Computed values

Task: estimate the r2SCAN result for the (100) surface of L21 YAu2In (top layer YIn, then 2 Au).
Answer: electron work function 3.49 eV

Q: What does r2SCAN+rVV10 give for the (100) surface of PdTe5 (P2/m) (top layer Te, then Te and PdTe)?
A: The electron work function is 4.88 eV.

Q: What does r2SCAN give for the (100) surface of Y5Cu3 (P4/mmm) (top layer 2 Y (out of Y2Cu2), then Y3Cu)?
A: The electron work function is 3.32 eV.

Task: estimate the r2SCAN result for the (010) surface of AgCu3F9 (P21/m) (top layer AgF3, then 3 F).
Answer: electron work function 7.90 eV

Q: What does r2SCAN give for the (11-20) surface of SrNi2Al9 (P6/mmm) (ending in 2 Al over 2 Al and SrNi2Al3)?
A: The electron work function is 4.73 eV.

Task: estimate the r2SCAN result for the (001) surface of Sr2IrPd3Sn4 (P-4m2) (top layer half a layer of Sr, then Pd).
Answer: electron work function 1.97 eV

Task: estimate the r2SCAN result for the (001) surface of Cu3AsSe2S2 (Fmm2) (ending in half a plane of Se over As).
Answer: electron work function 5.62 eV

Task: estimate the r2SCAN result for the (001) surface of TbCo2Si2 (I4/mmm) (ending in half a plane of Tb over Si).
Answer: electron work function 2.69 eV